Computed values

Mg3Ag6Ga intermetallic [P21/m], neutral silver vacancy (VAg)
functional: r²SCAN
vacancy-induced change in total magnetic moment: 0.00 μB

LiMgAg3 [P4/mmm]
functional: r²SCAN
formation energy from the elements: -0.14 eV/atom